crystal & system & theory & remark & result \\
\hline
amorphous In-Ga-Zn oxide (In:Ga:Zn = 1:1:2) & Zn atom (bonded to 4 O and 1 H; to 4 O without the defect; 2.03 Å from the defect) at an O vacancy holding one H (charge +1; as H on metal; the missing O was bonded to 2 Ga and 1 Zn; nearest metals Ga at 1.7 Å, Ga at 1.9 Å, Zn at 2.0 Å, In at 3.2 Å and Zn at 3.4 Å) & LAK on r2SCAN geometries & such values missed their lab check; a learned potential made the glass & quadrupole coupling C_Q of ⁶⁷Zn 14.7 MHz \\
non-crystalline InGaZnO$_{4}$ formed by cooling at 270 kelvin per picosecond & Zn atom (bonded to 4 O at 1.89 to 2.11 Å) (the 3rd highest in coupling of 3 such), pristine, quenched model 8 & DFT-r2SCAN & such values missed their lab check; a learned potential made the glass & quadrupole coupling C_Q of ⁶⁷Zn -29.2 MHz; field-gradient asymmetry η 0.74 \\
In-Ga-Zn oxide (amorphous, 4:2:3 metal atomic ratio) & Zn atom (bonded to 4 O and 1 H; to 4 O without the defect; 1.96 Å from the defect) at interstitial H (charge -1; as H on metal; nearest metals Ga at 1.6 Å, Zn at 2.0 Å, In at 2.7 Å, Zn at 3.0 Å and Zn at 3.3 Å) & DFT-r2SCAN & such values missed their lab check; a learned potential made the glass; usually not the lowest form at this charge & quadrupole coupling C_Q of ⁶⁷Zn -20.4 MHz; field-gradient asymmetry η 0.41 \\
amorphous In-Zn-O with In:Zn = 1:3 & Zn atom (bonded to 4 O; 3.48 Å from the defect) at interstitial H (charge -1; as H on metal; nearest metals Zn at 1.7 Å, Zn at 1.7 Å, In at 2.6 Å, Zn at 2.8 Å and Zn at 3.0 Å) & DFT-r2SCAN & such values missed their lab check; a learned potential made the glass; usually not the lowest form at this charge; includes a lasting rearrangement of the glass & quadrupole coupling C_Q of ⁶⁷Zn 14.5 MHz; field-gradient asymmetry η 0.60 \\
amorphous In-Zn oxide (In:Zn = 2:1) & Zn atom (bonded to 4 O; 3.37 Å from the defect) at interstitial H (charge +1; as a hydroxyl; nearest metals Zn at 2.4 Å, In at 2.7 Å, In at 2.7 Å, Zn at 2.8 Å and In at 2.9 Å) & HSE06 on r2SCAN geometries & such values missed their lab check; a learned potential made the glass; includes a lasting rearrangement of the glass; the sign means little, as η is near 1 & quadrupole coupling C_Q of ⁶⁷Zn 20.9 MHz \\
amorphous In-Ga-Zn oxide (In:Ga:Zn = 1:1:4) & Zn atom (bonded to 4 O; to 5 O without the defect; 2.45 Å from the defect) at an O vacancy holding one H (charge -1; as H on metal; the missing O was bonded to 1 In and 3 Zn; nearest metals Ga at 1.5 Å, In at 1.8 Å, Zn at 2.5 Å, Zn at 2.6 Å and Zn at 3.3 Å) & HSE06 on r2SCAN geometries & such values missed their lab check; a learned potential made the glass; metals trap two of the electrons, and in HSE06 such forms are almost never as stable as charge +1 & quadrupole coupling C_Q of ⁶⁷Zn 29.5 MHz \\
amorphous In-Zn-O with In:Zn = 1:2 & Zn atom (bonded to 4 O; 2.50 Å from the defect) at interstitial H (charge +1; as a hydroxyl; nearest metals Zn at 2.5 Å, Zn at 2.5 Å, In at 2.7 Å, In at 2.9 Å and Zn at 3.1 Å) & LAK on r2SCAN geometries & such values missed their lab check; a learned potential made the glass; includes a lasting rearrangement of the glass & quadrupole coupling C_Q of ⁶⁷Zn -28.5 MHz \\
In-Ga-Zn oxide (amorphous, 2:1:2 metal atomic ratio) & Zn atom (bonded to 4 O; to 5 O without the defect; 2.67 Å from the defect) at an O vacancy (charge +2; the missing O was bonded to 2 In and 1 Zn; nearest metals In at 2.1 Å, In at 2.4 Å, Zn at 2.7 Å, Ga at 3.1 Å and Zn at 3.4 Å) & DFT-r2SCAN & such values missed their lab check; a learned potential made the glass & quadrupole coupling C_Q of ⁶⁷Zn 12.8 MHz; field-gradient asymmetry η 0.62 \\
amorphous In-Ga-Zn oxide (In:Ga:Zn = 1:3:6) & Zn atom (neighbours O at 1.96, 2.00 and 2.12 Å; H at 1.57 Å; nearest metal Zn at 2.73 Å; 1.57 Å from the defect) at an O vacancy holding two H (charge 0; as two H on metals; the missing O was bonded to 1 Ga and 3 Zn; nearest metals Zn at 2.0 Å, Zn at 2.1 Å, Ga at 2.6 Å, Zn at 2.8 Å and Zn at 3.3 Å) & HSE06 on r2SCAN geometries & such values missed their lab check; a learned potential made the glass & quadrupole coupling C_Q of ⁶⁷Zn -33.6 MHz; field-gradient asymmetry η 0.58 \\
amorphous In-Zn-O with In:Zn = 1:1 & Zn atom (bonded to 4 O; 3.16 Å from the defect) at interstitial H (charge -1; as a hydroxyl; nearest metals Zn at 2.5 Å, Zn at 2.6 Å, Zn at 2.7 Å, In at 2.8 Å and Zn at 3.0 Å) & LAK on r2SCAN geometries & such values missed their lab check; a learned potential made the glass; it may ionize in a larger cell; metals trap two of the electrons, and in HSE06 such forms are almost never as stable as charge +1; includes a lasting rearrangement of the glass & quadrupole coupling C_Q of ⁶⁷Zn 22.8 MHz \\
amorphous In-Ga-Zn oxide (In:Ga:Zn = 1:2:1) & Zn atom (bonded to 4 O at 1.92 to 2.04 Å), defect-free, quenched sample 3 & HSE06 on r2SCAN geometries & such values missed their lab check; a learned potential made the glass & quadrupole coupling C_Q of ⁶⁷Zn 16.1 MHz \\
In-Ga-Zn oxide (amorphous, 5:1:3 metal atomic ratio) & Zn atom (bonded to 5 O; to 4 O without the defect; 1.55 Å from the defect) at an O vacancy holding one H (charge +1; as H on metal; the missing O was bonded to 3 In and 1 Zn; nearest metals Zn at 1.6 Å, In at 2.1 Å, In at 2.6 Å, Zn at 3.0 Å and In at 3.0 Å) & HSE06 on r2SCAN geometries & such values missed their lab check; a learned potential made the glass; the sign means little, as η is near 1 & quadrupole coupling C_Q of ⁶⁷Zn -6.9 MHz \\
amorphous Ga-Zn-O with Ga:Zn = 1:1 & Zn atom (bonded to 4 O; 3.74 Å from the defect) at an O vacancy holding one H (charge -1; as H on metal; the missing O was bonded to 2 Ga and 2 Zn; nearest metals Ga at 1.3 Å, Zn at 1.8 Å, Zn at 2.1 Å, Zn at 3.2 Å and Zn at 3.4 Å) & LAK on r2SCAN geometries & such values missed their lab check; a learned potential made the glass; metals trap two of the electrons, and in HSE06 such forms are almost never as stable as charge +1 & quadrupole coupling C_Q of ⁶⁷Zn 16.3 MHz \\
In-Ga-Zn oxide (amorphous, 3:1:2 metal atomic ratio) & Zn atom (bonded to 4 O; to 5 O without the defect; 1.99 Å from the defect) at an O vacancy (charge 0; the missing O was bonded to 1 In and 3 Zn; nearest metals In at 1.7 Å, Zn at 2.0 Å, Zn at 2.3 Å, Zn at 2.5 Å and Zn at 3.4 Å) & HSE06 on r2SCAN geometries & such values missed their lab check; a learned potential made the glass; it may ionize in a larger cell & quadrupole coupling C_Q of ⁶⁷Zn 12.4 MHz \\
amorphous In-Ga-Zn oxide (In:Ga:Zn = 1:3:2) & Zn atom (bonded to 4 O at 1.89 to 2.02 Å), defect-free, quenched sample 4 & r2SCAN with semicore states & such values missed their lab check; a learned potential made the glass & quadrupole coupling C_Q of ⁶⁷Zn -23.6 MHz \\
amorphous Ga-Zn-O with Ga:Zn = 1:5 & Zn atom (neighbours O at 1.96, 1.99 and 2.02 Å; H at 1.70 Å; nearest metal Zn at 2.80 Å; 1.7 Å from the defect) at interstitial H (charge -1; as H on metal; nearest metals Zn at 1.7 Å, Zn at 1.8 Å, Zn at 2.6 Å, Zn at 3.3 Å and Zn at 3.3 Å) & DFT-r2SCAN & such values missed their lab check; a learned potential made the glass; usually not the lowest form at this charge & quadrupole coupling C_Q of ⁶⁷Zn -10.1 MHz; field-gradient asymmetry η 0.65 \\
amorphous Ga-Zn-O with Ga:Zn = 2:1 & Zn atom (bonded to 4 O; 3.83 Å from the defect) at interstitial H (charge +1; as a hydroxyl; nearest metals Ga at 2.2 Å, Ga at 2.3 Å, Ga at 2.6 Å, Ga at 2.8 Å and Ga at 3.4 Å) & HSE06 on r2SCAN geometries & such values missed their lab check; a learned potential made the glass & quadrupole coupling C_Q of ⁶⁷Zn 23.9 MHz \\
In-Ga-Zn oxide (amorphous, 2:1:3 metal atomic ratio) & Zn atom (bonded to 3 O and 1 H; to 4 O without the defect; 2.01 Å from the defect) at an O vacancy holding one H (charge +1; as H on metal; the missing O was bonded to 1 In, 1 Ga and 2 Zn; nearest metals Ga at 1.8 Å, Zn at 2.0 Å, Zn at 2.4 Å, In at 2.6 Å and Zn at 3.5 Å) & LAK on r2SCAN geometries & such values missed their lab check; a learned potential made the glass & quadrupole coupling C_Q of ⁶⁷Zn 29.3 MHz \\
In-Ga-Zn oxide (amorphous, 5:1:6 metal atomic ratio) & Zn atom (bonded to 4 O at 1.94 to 2.14 Å), pristine, quenched model 3 & LAK on r2SCAN geometries & such values missed their lab check; a learned potential made the glass & quadrupole coupling C_Q of ⁶⁷Zn -25.1 MHz \\
amorphous In-Zn-O with In:Zn = 1:5 & Zn atom (bonded to 4 O; 3.19 Å from the defect) at interstitial H (charge -1; as H on metal; nearest metals Zn at 1.7 Å, Zn at 1.9 Å, Zn at 2.3 Å, Zn at 2.6 Å and Zn at 3.1 Å) & DFT-r2SCAN & such values missed their lab check; a learned potential made the glass; usually not the lowest form at this charge & quadrupole coupling C_Q of ⁶⁷Zn -17.1 MHz; field-gradient asymmetry η 0.26 \\